crystal & symmetry & functional & remark & result \\
\hline
Pd$_{2}$GeSi & Pmn2$_{1}$ & MS2 & doubtful: it includes the strain energy of another functional's geometry & ΔH$_{f}$ -0.5 eV per atom \\
Co$_{2}$Cu$_{3}$AgSb$_{2}$ & R3m & PBEsol & - & ρ 9.107 g/cm³; average nearest-neighbour interatomic distance 2.478 angstrom; a-axis length 4.026 angstrom; unit-cell parameter c 25.72 angstrom; mean distance between the Sb site and its first-shell neighbors 2.812 angstrom \\